First-principles data

wurtzite GaN with Sc on 16.7% of the cation sites, with the dopants filling whole columns along c, stress-free, Ga40Sc8N48 cell, lowest unconstrained path found for polarization reversal in 48 formula units by GGA-PBEsol (remark: not checked against measurements) -> switching barrier 94.3 meV per formula unit
polar Pca2₁ phase of HfO2 with 12.5 cat.% B and compensating vacancies on 3.12% of O sites, stress-free, one quasi-random Hf28B4O62 cell, lowest unconstrained path found for polarization reversal in 32 formula units by GGA-PBEsol (remark: not checked against measurements; the saddle is unconfirmed) -> switching barrier 48.4 meV per formula unit
polar Pca2₁ phase of ZrO2 with 3.12 cat.% Ba and compensating vacancies on 1.56% of O sites, (111) film at -3% biaxial strain, one quasi-random Zr31BaO63 cell, lowest unconstrained path found for polarization reversal in 32 formula units by GGA-PBEsol (remark: not checked against measurements) -> switching barrier 17.5 meV per formula unit
boron-doped wurtzite AlN (4.17% of cation sites), stress-free, one quasi-random Al46B2N48 cell, lowest unconstrained path found for polarization reversal in 48 formula units by HSE06 on r2SCAN+rVV10 geometries (remark: not checked against measurements) -> switching barrier 84.0 meV per formula unit
wurtzite Al0.67Sc0.33N co-doped with Be on 2.08% of cation sites and O on 2.08% of anion sites, stress-free, one quasi-random Al31Sc16BeN47O cell, lowest unconstrained path found for polarization reversal in 48 formula units by GGA-PBEsol (remark: not checked against measurements) -> switching barrier 59.1 meV per formula unit
gallium-doped wurtzite Al0.67Sc0.33N (8.33% of cation sites), (0001) film at +3% biaxial strain, one quasi-random Al28Sc16Ga4N48 cell, lowest unconstrained path found for polarization reversal in 48 formula units by r2SCAN meta-GGA (remark: not checked against measurements) -> switching barrier 46.9 meV per formula unit
polar orthorhombic (Pca21) HfO2 with Lu on 6.25% of the cation sites and compensating vacancies on 1.56% of the O sites, stress-free, one quasi-random Hf30Lu2O63 cell, uniform polarization reversal with the polar and spacer layers swapping roles by DFT-LDA (remark: not checked against measurements; the band's highest image may be no saddle; another path to the same state is lower) -> switching barrier 141.2 meV per formula unit
polar orthorhombic (space group No. 29) HfO2 co-substituted with La (3.12% of cation sites) and Sc (3.12% of cation sites) plus compensating O-site vacancies (1.56% of O sites), stress-free, one quasi-random Hf30LaScO63 cell, uniform polarization reversal with oxygen crossing the cation planes, through Pbcm by r2SCAN+rVV10 (remark: not checked against measurements) -> switching barrier 156.4 meV per formula unit, energy of the reversed state relative to the start, with the dopants left in place -2.2 meV per formula unit, spontaneous polarization (half the charge switched along c) 66.3 μC/cm²
polar orthorhombic (space group No. 29) Hf0.5Zr0.5O2 co-substituted with Ga (3.12% of cation sites) and Sc (3.12% of cation sites) plus compensating O-site vacancies (1.56% of O sites), stress-free, one quasi-random Hf15Zr15GaScO63 cell, lowest unconstrained path found for polarization reversal in 32 formula units by HSE06 on r2SCAN+rVV10 geometries (remark: not checked against measurements) -> switching barrier 41.6 meV per formula unit
polar orthorhombic (Pca21) HfO2 with La on 6.25% of the cation sites and W on 3.12% of the cation sites, stress-free, one quasi-random Hf29La2WO64 cell, uniform polarization reversal with the polar and spacer layers swapping roles by r2SCAN+rVV10 (remark: not checked against measurements; another path to the same state is lower) -> switching barrier 74.6 meV per formula unit
ZrO2:Ge (Pca2₁, Ge on 6.25% of cation sites), (111) film at +1% biaxial strain, one quasi-random Zr30Ge2O64 cell, uniform polarization reversal with oxygen crossing the cation planes, through Pbcm by DFT-LDA (remark: not checked against measurements) -> switching barrier 159.1 meV per formula unit, energy of the reversed state relative to the start, with the dopants left in place 5.9 meV per formula unit, spontaneous polarization (half the charge switched along c) 76.9 μC/cm²
polar Pca2₁ phase of Hf0.5Zr0.5O2 with 6.25 cat.% Gd and compensating vacancies on 1.56% of O sites, (001) film at +1% biaxial strain, one quasi-random Hf15Zr15Gd2O63 cell, uniform polarization reversal with the polar and spacer layers swapping roles by DFT-LDA (remark: not checked against measurements) -> switching barrier 39.8 meV per formula unit, energy of the reversed state relative to the start, with the dopants left in place 17.0 meV per formula unit, spontaneous polarization (half the charge switched along c) 48.3 μC/cm²
yttrium-doped wurtzite Al0.83Sc0.17N (16.7% of cation sites), stress-free, one quasi-random Al32Sc8Y8N48 cell, lowest unconstrained path found for polarization reversal in 48 formula units by GGA-PBEsol (remark: not checked against measurements) -> switching barrier 46.0 meV per formula unit
La/F co-substituted polar orthorhombic ZrO2, La at 3.12% of the cation sublattice and F at 1.56% of the anion sublattice, stress-free, one quasi-random Zr31LaO63F cell, lowest unconstrained path found for polarization reversal in 32 formula units by HSE06 on r2SCAN+rVV10 geometries (remark: not checked against measurements; its saddle is one of uniform reversal) -> switching barrier 36.2 meV per formula unit
polar orthorhombic (Pca21) ZrO2 with Y on 6.25% of the cation sites and Ta on 6.25% of the cation sites, (001) film at -2% biaxial strain, one quasi-random Zr28Y2Ta2O64 cell, uniform polarization reversal through the tetragonal structure by GGA-PBEsol (remark: not checked against measurements) -> switching barrier 36.3 meV per formula unit, energy of the reversed state relative to the start, with the dopants left in place -3.6 meV per formula unit, spontaneous polarization (half the charge switched along c) 59.9 μC/cm²
Li-B co-doped wurtzite ZnO with 16.7% Li and 16.7% B on the cation sites, stress-free, one quasi-random Zn32Li8B8O48 cell, uniform polarization reversal through the layered hexagonal structure by GGA-PBEsol (remark: not checked against measurements) -> switching barrier 153.7 meV per formula unit, energy of the reversed state relative to the start, with the dopants left in place 14.3 meV per formula unit, spontaneous polarization (half the charge switched along c) 90.0 μC/cm²